Calculated properties

formula & symmetry & case & functional & remark & result \\
\hline
CdGaSbS & #160 & In$_\text{Cd}$ & r2SCAN+rVV10 with HSE06 band edges & further charges may be stable & (+1/−1) level relative to the valence band maximum 0.89 eV; (+1/−1) level's depth below the conduction band minimum 0.02 eV \\
Mg$_3$Nb$_2$O$_8$ & #64 & Nb$_\text{Mg}$, on the 4a site, fractional coordinates 0, 0, 0 & HSE06 & - & (0/−1) level relative to the valence band maximum 5.08 eV; (0/−1) level's depth below the conduction band minimum 1.03 eV; (−1/−2) level relative to the valence band maximum 5.26 eV; (−1/−2) level's depth below the conduction band minimum 0.85 eV; (−2/−3) level relative to the valence band maximum 5.72 eV; (−2/−3) level's depth below the conduction band minimum 0.39 eV \\
alpha-Al$_2$O$_3$ & #167 & C$_\text{Al}$–V$_\text{O}$ complex & PBE0 & C_Al–v_O(-1) can rearrange into a lower defect; C_Al–v_O(-2) can rearrange into a lower defect; C_Al–v_O can rearrange into a lower defect & (−1/−2) level relative to the valence band maximum 6.97 eV \\
c-Zr$_3$N$_4$ & - & Li$_\text{i}$ & r2SCAN with HSE06 band edges & - & (+1/0) level relative to the valence band maximum 1.56 eV; (+1/0) level's depth below the conduction band minimum 0.00 eV \\